formula; space group; theory; result; expt.
YHfCo4; F-43m, no. 216; r2SCAN; "plasma frequency 3.47 eV; rms electron group velocity at EF 2.90 ×10⁵ m/s; interconnect figure of merit ρλ 13.7 ×10⁻¹⁶ Ω m²; spin polarization P of the electric current 41 %"; -
strontium metagermanate; R-3, no. 148; r2SCAN; "ΔE_hull 167 meV atom⁻¹; E_coh per atom 5.19 eV/atom; density ρ 5.42 g/cc"; SrGeO3 (triclinic, P-1): density = 4.47 g/cm³ (direct density measurement)
CsCuZrTe2S; Cmcm; r2SCAN+rVV10; "Cs 5p PDOS per atom integrated over occupied states 6.0; occupied Cs 5p band center relative to the valence band maximum -9.20 eV; Cu 3d PDOS per atom integrated over occupied states 9.7; occupied Cu 3d band center relative to the valence band maximum -2.67 eV; Zr 4d PDOS per atom integrated over occupied states 2.8; occupied Zr 4d band center relative to the valence band maximum -3.29 eV"; -
Rb2YbMgSb2; P-4m2, no. 115; HSE06; "calculated smallest direct band-gap energy Eg,dir 1.60 eV; calculated Eg (with SOC) 1.07 eV; calculated direct band gap with SOC 1.08 eV"; -
YNiIn2; Cmcm, no. 63; r2SCAN; "L* (CIELAB colour) 77; a* 0.00; color parameter b* 6; chroma in the CIE L*a*b* colour space 6"; -
ScCoRu2C; P4/mmm, no. 123; HSE06; calculated band gap Eg 0.00 eV; -
SrNi5Si3; Cmcm, no. 63; r2SCAN; "shortest Ni–Si distance 2.23 Å; shortest Sr–Si distance 3.16 Å"; -
RbMnThS4; P-1, no. 2; r2SCAN+rVV10 shifted to the HSE06 gap; "calculated excess of the optical onset over the energy gap 0.06 eV; absorption threshold for vertical transitions at α = 10 μm⁻¹ 2.10 eV; direct optical absorption coefficient α at λ = 589 nm 10 per μm; η_max of an ideal 0.5 μm thick solar cell (direct transitions only) 29.5 %"; -